{"formula": "GaN (gallium nitride)", "case": "vacancy–Ge complex (Va_{Ga}–Ge_{Ga}), charge +1, spin 3/2, about C1 symmetry, nucleus: N with 3 Ga at 1.93 to 1.94 Å, with the most spin", "xc": "r2SCAN on HSE06 geometries", "remark": "the ground state is unsure", "CQ(¹⁴N) [MHz]": 4.04, "∫(ρ↑ − ρ↓) dV over the atom's Voronoi cell [electrons]": 0.830}
{"formula": "beta-silicon nitride", "case": "vacancy–Si complex (Va_{N}–Si_{N}), charge -1, spin 1/2, on the N site with 3 Si at a mean 1.74 Å and the N site with 3 Si at a mean 1.74 Å, about C1 symmetry, nucleus: N with 3 Si at 1.71 to 1.77 Å, 4.65 Å from the atom with the most spin", "xc": "r2SCAN on HSE06 geometries", "remark": "this charge is never the stable one", "CQ(¹⁴N) [MHz]": -1.84, "∫(ρ↑ − ρ↓) dV over the atom's Voronoi cell [electrons]": 0.041}
{"formula": "AlN (aluminum nitride)", "case": "C dopant on a N site (C_{N}), charge 0, spin 1/2, about Cs symmetry, nucleus: N with 4 Al at 1.89 to 1.92 Å, 3.01 Å from the atom with the most spin, mean of 2 alike", "xc": "r2SCAN on HSE06 geometries", "CQ(¹⁴N) [MHz]": 0.26, "∫(ρ↑ − ρ↓) dV over the atom's Voronoi cell [electrons]": 0.052}
{"formula": "Si2N2O (disilicon dinitride oxide)", "sg": "No. 36", "case": "Cu dopant on a Si site (Cu_{Si}), charge -1, spin 1, about C1 symmetry, nucleus: N with 2 Si at 1.67 Å and 1 Cu at 1.87 Å, 1.87 Å from the atom with the most spin", "xc": "r2SCAN on HSE06 geometries", "CQ(¹⁴N) [MHz]": -1.58, "∫(ρ↑ − ρ↓) dV over the atom's Voronoi cell [electrons]": 0.196}